DFT results

Formula	Space group	Case	Functional	Remark	Result
IrTi₅	P4/mmm	-	r²SCAN	-	lowest optical phonon at the zone centre (negative if imaginary) 108.9 cm⁻¹
MoTa₂	Fmmm	-	GGA-PBEsol	-	lowest optical phonon at the zone centre (negative if imaginary) 103.6 cm⁻¹; electron-phonon coupling constant λ 0.514; electrons' mean free path at 300 K 7.472 nm
Ga₂AgPdLa	I-4m2	-	GGA-PBEsol	-	lowest optical phonon at the zone centre (negative if imaginary) 52.89 cm⁻¹
SrCaNI	P-3m1	-0.5% biaxial strain in the (0001) plane	r²SCAN	-	lowest optical phonon at the zone centre (negative if imaginary) 49.34 cm⁻¹; mean electronic relative permittivity 5.117; long-wavelength refractive index (mean over directions) 2.262; birefringence (extraordinary less ordinary index) 0.009
ZnInAlO4	Imma	-	r²SCAN	-	lowest optical phonon at the zone centre (negative if imaginary) 102.9 cm⁻¹; mean lattice thermal conductivity at 300 K 13.38 W/(m K); mean lattice thermal conductivity at 300 K with a single isotope of each element 13.51 W/(m K)
V2Pd8NiRu	C2/m	-	r²SCAN	-	lowest optical phonon at the zone centre (negative if imaginary) -94.08 cm⁻¹
GaCoMn₂	F-43m	+3.6% biaxial strain parallel to (001)	r²SCAN	-	lowest optical phonon at the zone centre (negative if imaginary) 163.2 cm⁻¹
anatase TiO₂	-	+1.6% strain along the [001] axis, no transverse cell relaxation	r²SCAN	-	lowest optical phonon at the zone centre (negative if imaginary) 131.5 cm⁻¹
YZr2Al	P4/mmm	on the lattice of ScZr2Al	optPBE-vdW	-	lowest optical phonon at the zone centre (negative if imaginary) 153.1 cm⁻¹
wurtzite SiGe	-	+3.6% [11-20]/[0001] shear strain	LDA	-	lowest optical phonon at the zone centre (negative if imaginary) 66.75 cm⁻¹
In₅As₄Sb	R3m	P = 1.5 GPa	PET-OMAD-S (machine-learned potential)	-	lowest optical phonon at the zone centre (negative if imaginary) 26.49 cm⁻¹
Ca₄NBiTe	Cmcm	-	PET-OMAD-S (machine-learned potential)	-	lowest optical phonon at the zone centre (negative if imaginary) 63.25 cm⁻¹
InGaAl3P5	Imm2	-1% biaxial strain in the (001) plane	GGA-PBEsol	-	lowest optical phonon at the zone centre (negative if imaginary) 62.50 cm⁻¹; mean electronic relative permittivity 9.216; long-wavelength refractive index (mean over directions) 3.036
AuAsO₂	P2₁/m	-0.8% biaxial strain parallel to (001)	r²SCAN	doubtful: this method may have relaxed the cell to another structure than the given one	lowest optical phonon at the zone centre (negative if imaginary) 64.70 cm⁻¹; mean electronic relative permittivity 6.280
LaLuCo2Si2	Imma	+1.2% uniaxial strain along [100]	GGA-PBEsol	-	lowest optical phonon at the zone centre (negative if imaginary) 91.01 cm⁻¹
Y₂CaTe₃	P-3m1	-	HSE	-	lowest optical phonon at the zone centre (negative if imaginary) 78.71 cm⁻¹
Pd₂LaCaAs₂	P-3m1	-	GGA-PBEsol	-	lowest optical phonon at the zone centre (negative if imaginary) 58.78 cm⁻¹
LaYS2	P4/mmm	-	HSE	-	lowest optical phonon at the zone centre (negative if imaginary) 93.34 cm⁻¹
ZrAg₂Cl₆	R-3	-2% biaxial strain parallel to (0001)	HSE06+D3(BJ)	-	lowest optical phonon at the zone centre (negative if imaginary) 24.29 cm⁻¹
CdLaLuSiO6	R3	-	GGA-PBEsol	-	lowest optical phonon at the zone centre (negative if imaginary) 106.6 cm⁻¹; mean electronic relative permittivity 4.666; long-wavelength refractive index (mean over directions) 2.160; birefringence (extraordinary less ordinary index) -0.099
Ca2Ge4AsP3	Pm	+2.25% shear strain between [010] and [001]	r²SCAN+rVV10	-	lowest optical phonon at the zone centre (negative if imaginary) 72.38 cm⁻¹
Ta₄SiC₂As	P-6m2	-	PET-OMat-S (machine-learned potential)	-	lowest optical phonon at the zone centre (negative if imaginary) 73.46 cm⁻¹
CdZnHgSe₃	Cc	under uniaxial strain of -2% in the [010] direction	HSE	-	lowest optical phonon at the zone centre (negative if imaginary) 29.83 cm⁻¹
HgCd₄S₄Te	Imm2	-2% biaxial strain parallel to (001)	HSE	-	lowest optical phonon at the zone centre (negative if imaginary) 28.40 cm⁻¹